Calculated properties

monoclinic Rb₃KCu₂P₂ (space group Pm); BEEF-vdW; formation energy from the elements: -0.33 eV per atom